{"compound": "amorphous InGaZnO_x (In/Ga/Zn molar ratio 1/3/6)", "system": "O atom (bonded to 1 In, 1 Ga and 1 Zn; 1.97 Å from the defect) at interstitial H (charge +1; as a hydroxyl; nearest metals Zn at 2.4 Å, Zn at 2.4 Å, Zn at 2.6 Å, Ga at 2.8 Å and Zn at 2.8 Å)", "method": "r²SCAN", "remark": "such values missed their lab check; a learned potential made the glass; includes a lasting rearrangement of the glass", "¹⁷O NMR quadrupolar coupling parameter C_Q [MHz]": 3.42, "EFG asymmetry parameter η": 0.26}
{"compound": "non-crystalline Ga-Zn oxide of metal composition Ga:Zn = 1:5", "system": "O atom (bonded to 1 Ga and 2 Zn at 1.83 to 1.98 Å) (the higher in coupling of 2 such), sample 5, generated by quenching, no defect introduced", "method": "r2SCAN with semicore states", "remark": "such values missed their lab check; a learned potential made the glass; the sign means little, as η is near 1", "¹⁷O NMR quadrupolar coupling parameter C_Q [MHz]": 4.39}
{"compound": "non-crystalline Ga-Zn oxide of metal composition Ga:Zn = 1:1", "system": "O atom (bonded to 3 Ga and 1 Zn; 3.53 Å from the defect) at an O vacancy (charge +2; the missing O was bonded to 1 Ga and 3 Zn; nearest metals Ga at 2.1 Å, Zn at 2.2 Å, Zn at 2.3 Å, Zn at 2.4 Å and Zn at 3.7 Å)", "method": "HSE06 on r2SCAN geometries", "remark": "such values missed their lab check; a learned potential made the glass; the sign means little, as η is near 1", "¹⁷O NMR quadrupolar coupling parameter C_Q [MHz]": 2.49}
{"compound": "amorphous InGaZnO_x (In/Ga/Zn molar ratio 10/1/1)", "system": "O atom (bonded to 3 In and 1 Ga; 3.50 Å from the defect) at an O vacancy holding two H (charge 0; as two H on metals; the missing O was bonded to 2 Ga and 1 Zn; nearest metals Ga at 1.6 Å, Ga at 2.1 Å, Zn at 2.1 Å, Ga at 3.2 Å and In at 3.5 Å)", "method": "r²SCAN", "remark": "such values missed their lab check; a learned potential made the glass; includes a lasting rearrangement of the glass", "¹⁷O NMR quadrupolar coupling parameter C_Q [MHz]": -2.70, "EFG asymmetry parameter η": 0.14}
{"compound": "In2O3 in the amorphous phase", "system": "O atom (bonded to 3 In; 2.69 Å from the defect) at an O vacancy holding two H (charge +2; as one H on metal and a hydroxyl; the missing O was bonded to 4 In; nearest metals In at 2.0 Å, In at 2.3 Å, In at 2.4 Å, In at 2.9 Å and In at 4.0 Å)", "method": "r²SCAN", "remark": "such values missed their lab check; a learned potential made the glass", "¹⁷O NMR quadrupolar coupling parameter C_Q [MHz]": 4.66, "EFG asymmetry parameter η": 0.33}
{"compound": "Ga2O3 in the amorphous phase", "system": "O atom (bonded to 3 Ga at 1.86 to 1.89 Å), sample 5, generated by quenching, no defect introduced", "method": "r2SCAN with semicore states", "remark": "such values missed their lab check; a learned potential made the glass", "¹⁷O NMR quadrupolar coupling parameter C_Q [MHz]": 5.67}
{"compound": "amorphous In-Zn oxide (In:Zn = 1:2)", "system": "O atom (bonded to 1 In and 3 Zn at 1.98 to 2.33 Å), defect-free, quenched sample 5", "method": "LAK on r2SCAN geometries", "remark": "such values missed their lab check; a learned potential made the glass", "¹⁷O NMR quadrupolar coupling parameter C_Q [MHz]": 3.38}
{"compound": "amorphous InGaZnO_x (In/Ga/Zn molar ratio 3/2/1)", "system": "O atom (bonded to 2 In and 2 Ga at 1.87 to 2.59 Å), sample 6, generated by quenching, no defect introduced", "method": "LAK on r2SCAN geometries", "remark": "such values missed their lab check; a learned potential made the glass", "¹⁷O NMR quadrupolar coupling parameter C_Q [MHz]": 3.17}
{"compound": "non-crystalline In-Ga oxide of metal composition In:Ga = 2:1", "system": "O atom (bonded to 3 In and 1 Ga; 3.13 Å from the defect) at an O vacancy (charge 0; the missing O was bonded to 2 In and 1 Ga; nearest metals In at 1.6 Å, Ga at 1.7 Å, In at 2.6 Å, In at 3.3 Å and In at 3.6 Å)", "method": "LAK on r2SCAN geometries", "remark": "such values missed their lab check; a learned potential made the glass", "¹⁷O NMR quadrupolar coupling parameter C_Q [MHz]": 2.18}
{"compound": "non-crystalline In-Zn oxide of metal composition In:Zn = 2:1", "system": "O atom (bonded to 2 In and 2 Zn at 1.97 to 2.24 Å), sample 3, generated by quenching, no defect introduced", "method": "LAK on r2SCAN geometries", "remark": "such values missed their lab check; a learned potential made the glass; the sign means little, as η is near 1", "¹⁷O NMR quadrupolar coupling parameter C_Q [MHz]": 1.75}
{"compound": "amorphous In-Ga oxide (In:Ga = 1:5)", "system": "O atom (bonded to 3 Ga at 1.79 to 1.98 Å), defect-free, quenched sample 5", "method": "r2SCAN with semicore states", "remark": "such values missed their lab check; a learned potential made the glass; the sign means little, as η is near 1", "¹⁷O NMR quadrupolar coupling parameter C_Q [MHz]": 4.12}
{"compound": "amorphous In-Ga-Zn oxide (In:Ga:Zn = 1:4:1)", "system": "O atom (bonded to 3 Ga; 2.96 Å from the defect) at interstitial H (charge +1; as a hydroxyl; nearest metals Ga at 2.4 Å, In at 2.7 Å, Ga at 3.0 Å, Zn at 3.1 Å and Ga at 3.4 Å)", "method": "LAK on r2SCAN geometries", "remark": "such values missed their lab check; a learned potential made the glass", "¹⁷O NMR quadrupolar coupling parameter C_Q [MHz]": 3.97}